Computed values

Crystal; Symmetry; Method; Result
KRuV2O8; C2/m; r2SCAN shifted to the HSE06 gap; "refractive index extrapolated to infinite wavelength 2.20; electronic dielectric constant 4.84; index of refraction n for 589 nm light 2.45; Δn(λ → ∞) 0.079; optical anisotropy Δn (589 nm) 0.240; direct optical absorption onset E_onset at 1 μm⁻¹ 2.25 eV"
Ta3AsS3; P63/m; r2SCAN; product of resistivity and electron mean free path along the least favourable axis 97.4 ×10⁻¹⁶ Ω m²